Simulation summary

WMo [Cmmm] by DFT-PBEsol -> atomic volume 15.5 Å³/atom